{"compound": "BiIn4", "space_group": "No. 164", "method": "LDA", "softest optical mode frequency at q = 0 (negative if unstable) [cm-1]": 19.81}
{"compound": "IrRbS2", "space_group": "No. 194", "method": "HSE06", "softest optical mode frequency at q = 0 (negative if unstable) [cm-1]": 38.70}
{"compound": "NiZn13", "space_group": "C2/m", "method": "MACE-MPA-0 (machine-learned potential)", "softest optical mode frequency at q = 0 (negative if unstable) [cm-1]": 38.34}
{"compound": "Co3Ir3Mo2", "space_group": "No. 187", "method": "PET-OMat-S (machine-learned potential)", "softest optical mode frequency at q = 0 (negative if unstable) [cm-1]": 106.8}